| crystal | system | functional | remark | result |
|---|---|---|---|---|
| a free-standing (011) film of 8 cation layers cut from polar orthorhombic (Pca21) HfO2 | polar axis c, with 1 H2O taken up on each face per 37 Å² cell | r2SCAN+rVV10 | not checked against measurements | spacing between cation layers 1 and 2 (counted from the polarization's positive face) 1.445 Å; spacing between cation layers 2 and 3 (counted from the polarization's positive face) 1.970 Å; spacing between cation layers 3 and 4 (counted from the polarization's positive face) 1.720 Å; spacing between cation layers 4 and 5 (counted from the polarization's positive face) 1.866 Å; spacing between cation layers 5 and 6 (counted from the polarization's positive face) 1.704 Å; spacing between cation layers 6 and 7 (counted from the polarization's positive face) 1.902 Å |
| a free-standing (010) film of 6 cation layers cut from monoclinic (P21/c) ZrO2 | with 1 × (O replaced by NH) on each face per 27 Å² cell | r2SCAN+rVV10 | not checked against measurements | spacing between cation layers 1 and 2 (counted from the surface, mean of both faces) 2.396 Å; spacing between cation layers 2 and 3 (counted from the surface, mean of both faces) 2.662 Å; spacing between cation layers 3 and 4 (counted from the surface, mean of both faces) 2.599 Å |
| freestanding Hf₀.₅Zr₀.₅O₂ membrane with (110) faces and 12 cation layers, derived from the polar oIII polymorph (Pca2_1) | polar axis c, Hf and Zr in alternate planes, bare | r2SCAN+rVV10 | not checked against measurements | spacing between cation layers 1 and 2 (counted from the surface, mean of both faces) 1.302 Å; spacing between cation layers 2 and 3 (counted from the surface, mean of both faces) 2.217 Å; spacing between cation layers 3 and 4 (counted from the surface, mean of both faces) 1.502 Å; spacing between cation layers 4 and 5 (counted from the surface, mean of both faces) 2.095 Å; spacing between cation layers 5 and 6 (counted from the surface, mean of both faces) 1.556 Å; spacing between cation layers 6 and 7 (counted from the surface, mean of both faces) 2.072 Å |
| a free-standing (001) film of 10 cation layers cut from rutile (P42/mnm) TiO2 | 2×2 cell, with 4 NH3 taken up on each face per 84 Å² cell | r2SCAN+rVV10 | not checked against measurements | spacing between cation layers 1 and 2 (counted from the surface, mean of both faces) 0.994 Å; spacing between cation layers 2 and 3 (counted from the surface, mean of both faces) 1.902 Å; spacing between cation layers 3 and 4 (counted from the surface, mean of both faces) 1.147 Å; spacing between cation layers 4 and 5 (counted from the surface, mean of both faces) 1.794 Å; spacing between cation layers 5 and 6 (counted from the surface, mean of both faces) 1.188 Å |